LDA run on Ag2S (silver sulfide) (space group Cmcm), (100) slab, 9.2-Å-thick slab finished: calculated smallest direct gap = 1.914 eV [measured: bulk Ag2S (P21/c): band gap = 1.03 eV]
PBEsol run on GaAlAsSb (space group R3m), neutral As on the Ga site, supercell of 28 atoms finished: mean outward shift of the defect site's first shell of neighbours = 0.130 Å, largest shift of a host atom = 0.329 Å